First-principles data

Task: estimate the HSE06 result for Na2AuF [R-3m, No. 166].
Answer: volume 16.3 A^3/atom

Task: estimate the SOGGA result for PbGe5 [P-4m2, No. 115].
Answer: volume 25.3 A^3/atom